Simulation summary

We ran optB86b-vdW on the (001) face of Zn₂C (zinc carbide) (space group P4₂/mnm) (6.6 Å film) (remark: doubtful: it includes the strain energy of another functional's geometry) and found that its surface energy is 1.41 J/m2.
We ran LDA on the (101̄0) wurtzite InSb surface (11.8 Å film) and found that its surface energy is 0.44 J/m2.
When the (110) β1-NiZn surface (space group P4/mmm) (3.8 Å film) is calculated with r²SCAN, the surface energy is 1.78 J/m2.
When the (101̄0) Ti₂CN surface (space group P3̄m1) (5.2 Å film) is calculated with PET-MAD-S 1.6 (machine-learned potential), the surface energy is 2.69 J/m2.
When the (110) surface of Mo (space group Im-3m) (8.9 Å film) is calculated with PET-MAD-S 1.6 (machine-learned potential), the surface energy is 3.00 J/m2. Measurements on Mo (Im-3m) find a mean surface energy of 1.96 J/m² (at melting point).
When the (11-20) surface of NbSiC2 (space group R3m) (6.4 Å film) is calculated with GGA-PBE, the surface energy is 1.68 J/m2.
When the (010) Ge₂SiN₄ surface (space group P2₁/m) (4.5 Å film) is calculated with GGA-PBE (remark: doubtful: it includes the strain energy of another functional's geometry), the surface energy is 2.23 J/m2.
We ran MACE-MPA-0+D3(BJ) (machine-learned potential) on the (112̄0) Al₃AsSb₂ surface (space group P3m1) (8.5 Å film) and found that its surface energy is 0.72 J/m2.